Formula	Symmetry	Method	Remark	Result
cesium rubidium calcium phosphide (CsRbCa2P2)	P4mm, no. 99	TPSS	-	mh* (harmonic average over directions) 0.908 mₑ
magnesium zinc mercury telluride (MgZn2HgTe4)	Pm, no. 6	vdW-DF2	-	mh* (harmonic average over directions) 0.159 mₑ
indium zirconium fluoride (InZrF5)	Imm2, no. 44	r2SCAN+SOC	doubtful	mh* (harmonic average over directions) 1.607 mₑ
BaSrTaNbO7	P1, no. 1	PBEsol	doubtful: it relaxed to a cell whose proportions differ from the given one's by over 8%	mh* (harmonic average over directions) 1.814 mₑ; Hill-averaged shear modulus GH 19.73 GPa; Young's modulus E in the Hill approximation 54.66 GPa; highest Γ-point phonon frequency of the simulation cell 855.3 cm-1; excess enthalpy over a mechanical mixture of Cm Sr2TaNbO7 and Cm Ba2TaNbO7 7.405 meV atom⁻¹; Poisson's ratio (Voigt–Reuss–Hill average) 0.385
MgCu2SiTe3Se	Cm	PBEsol	-	mh* (harmonic average over directions) 0.245 mₑ; Hill-averaged shear modulus GH 21.53 GPa; Young's modulus E in the Hill approximation 57.36 GPa; Poisson's ratio (Voigt–Reuss–Hill average) 0.332; speed of sound (longitudinal, polycrystalline) 4.064 km s⁻¹
Mg4MnSe2Te3	Imm2, no. 44	vdW-DF2	not the ground state; doubtful	mh* (harmonic average over directions) 0.513 mₑ
magnesium cadmium niobium sulfide (MgCdNb2S7)	C2, no. 5	optB86b-vdW	doubtful	mh* (harmonic average over directions) 1.903 mₑ
lithium lanthanum selenide (LiLaSe2)	P-3m1, no. 164	LDA	-	mh* (harmonic average over directions) 0.585 mₑ
Na2HgSiS2Se2	Fmm2	mTASK	doubtful	mh* (harmonic average over directions) 1.270 mₑ
Na2PbGeTeSe3	Cm, no. 8	r²SCAN	-	mh* (harmonic average over directions) 0.728 mₑ; highest Γ-point phonon frequency of the simulation cell 273.8 cm-1; excess enthalpy over a mechanical mixture of Cm Na2PbGeSe4 and Cm Na2PbGeTe4 -0.184 meV atom⁻¹
GaAlBAs3	C2221, no. 20	r²SCAN	-	mh* (harmonic average over directions) 0.226 mₑ
cesium gold antimonide (Cs2AuSb)	Cmcm, no. 63	LAK	-	mh* (harmonic average over directions) 1.264 mₑ
rubidium gallium chloride (RbGaCl3)	C2/m, no. 12	PBEsol	-	mh* (harmonic average over directions) 2.625 mₑ; Hill-averaged shear modulus GH 2.72 GPa; Young's modulus E in the Hill approximation 7.30 GPa; Poisson's ratio (Voigt–Reuss–Hill average) 0.342; speed of sound (longitudinal, polycrystalline) 2.040 km s⁻¹; transverse acoustic velocity vT in polycrystalline form 1.000 km s⁻¹
SrMgAsBr	P4/nmm	optB88-vdW	-	mh* (harmonic average over directions) 1.117 mₑ
Rb3Bi3Te2SSe3	Cm	PBEsol+D3	doubtful	mh* (harmonic average over directions) 0.804 mₑ
barium titanium nitride (BaTiN2)	P4/nmm, no. 129	mTASK	-	mh* (harmonic average over directions) 0.836 mₑ